compound & case & functional & remark & ¹⁷O quadrupole coupling C_Q (eQV_zz/h) [MHz] \\
\hline
amorphous InGaZnO4 (cooled at 3 K/ps) & O atom (bonded to 1 In, 1 Ga and 2 Zn; to 1 In, 1 Ga and 1 Zn without the defect; 2.81 Å from the defect) at interstitial H (charge -1; as a hydroxyl; nearest metals Ga at 2.4 Å, Zn at 2.6 Å, Ga at 2.6 Å, In at 2.7 Å and In at 2.9 Å) & HSE06 on r2SCAN geometries & such values missed their lab check; a learned potential made the glass; metals trap two of the electrons, and in HSE06 such forms are almost never as stable as charge +1; includes a lasting rearrangement of the glass & 6.30 \\